formula	symmetry	case	method	ΔE_sub [eV]
Hf3GeCN	P-3m1	As substituting for Ge, 1 in 6	PBEsol	-0.16